crystal  space group  case  method  remark  highest phonon wavenumber at q = 0 (without LO–TO splitting) [cm⁻¹]
Re₂SSe₃  P3̄m1  -  rVV10  without LO-TO splitting  320
MnScNaCl₆  P312  -  MACE-MPA-0 (machine-learned potential)  doubtful: it relaxed to a cell whose proportions differ from the given one's by over 8%; without LO-TO splitting  254
In₄N₂PAs  P3m1  -  PET-OMat-S (machine-learned potential)  without LO-TO splitting  483
CaGe₂O₅  P1̄  -  r²SCAN  without LO-TO splitting  876
Ga₂ZnIr₃  P4/mmm  -  MACE-MPA-0 (machine-learned potential)  without LO-TO splitting  219
Zn₃Sr₂BaO₆  C2  at 3 GPa  PBEsol  without LO-TO splitting  649
GaNi₄Nb  C2/m  +2% biaxial strain in the (010) plane, other dimensions held  r²SCAN  without LO-TO splitting  282
Zn₃Si  P6₃/mmc  -  HSE06  without LO-TO splitting  273
W₂Hf₂N₃  Imm2  -  MACE-MPA-0 (machine-learned potential)  without LO-TO splitting  501
Pt₂Nb  Fd3̄m  on the lattice of NbCo2  HSE12  without LO-TO splitting  511
Co₃Mo  Pm3̄m  -  r²SCAN  without LO-TO splitting  260
Sr4PbS5  I4/m  -  PBEsol  without LO-TO splitting  221